At the HSE06 hybrid DFT level, a monovacancy complexed with a substitutional In impurity in diamond-cubic Ge (at the measured lattice, charge 0, spin 1/2, about C2h symmetry, nucleus: Ge with 4 Ge at 2.45 to 2.46 Å, 8.22 Å from the atom with the most spin, mean of 2 alike) (remark: probably depends on the cell's size; sensitive to the k-mesh; the isotropic part lacks core polarization) shows a ⁷³Ge principal hyperfine coupling constant of smallest magnitude of -6.46 MHz, a germanium-73 hyperfine tensor eigenvalue with the middle absolute value of -6.48 MHz and a ⁷³Ge A-tensor eigenvalue of largest magnitude of -7.03 MHz.